Compound  Symmetry  Case  Method  Remark  Result
TaSn3S8  P-3m1  -  MS2  -  electronic density of states near the Fermi level (within about 0.4 eV) 0.166 states/eV per atom
orthorhombic GaNbO4  Cmmm  -  PET-OMat-S (machine-learned potential)  -  Hill-averaged shear modulus GH 92.48 GPa; Hill-averaged Young's modulus 235.3 GPa; Poisson's ratio (Voigt–Reuss–Hill average) 0.272; longitudinal sound speed in the polycrystalline material 7.340 km s⁻¹; transverse sound velocity vt of the polycrystalline aggregate 4.106 km s⁻¹; Debye temperature from elastic constants 604.0 K
infinite-layer SrCuO2  P4/mmm  at 4 GPa  r²SCAN  -  electronic density of states near the Fermi level (within about 0.2 eV) 0.171 states/eV per atom; average vF 6.976 10⁵ m/s
tetragonal CoFe5Rh2  I4/mmm  -  HISS  -  electronic density of states near the Fermi level (within about 0.2 eV) 0.204 states/eV per atom; electron spin polarization in an energy window around EF -16.72 %; maximum atom-resolved spin moment 3.389 μ_B
tetragonal LuSb5Y4  I4/m  -  MACE-MPA-0 (machine-learned potential)  -  bulk modulus B 59 GPa
tetragonal Nb2NiO6  P42/mnm  -  HSE06  -  enthalpy of formation -2.5 eV/atom
rhombohedral CaPS3  R-3  -  PET-OMat-S+D3(BJ) (machine-learned potential)  without LO-TO splitting  highest phonon wavenumber at q = 0 (without LO–TO splitting) 566 cm⁻¹
monoclinic AsSSc4SeTe  P2/m  on the lattice of Sc4SbTeSeS  HSE06  -  calculated band-gap energy 0.0 eV
monoclinic Pb3SnTe4  C2/m  -  r²SCAN  doubtful  hole effective mass mh* harmonically averaged over directions 0.109 m₀
rhombohedral C5Nb2Ta2Ti  R3m  at 2 GPa  r²SCAN  -  volume strain εV -0.639 %
tetragonal In3Zr  I4/mmm  -  r²SCAN  -  Debye temperature from elastic constants 302.5 K
LiCuIn2Se2S2  C2  -  PET-OMAD-S+D3(BJ) (machine-learned potential)  -  enthalpy of formation -0.7 eV/atom
BaYCu2Pb2  P-3m1  -  HSE12s  -  electronic density of states near the Fermi level (within about 0.2 eV) 0.376 states/eV per atom
tetragonal La3RhTe2  I4/mmm  -  PBEsol  -  enthalpy of formation -1.2 eV/atom
Ti3Cu7  C2/m  -  r²SCAN  doubtful: it includes the strain energy of another functional's geometry  enthalpy of formation 0.0 eV/atom
orthorhombic ordered CoZnSn0.5Ge0.5  Amm2  -  r²SCAN  -  enthalpy of formation 0.0 eV/atom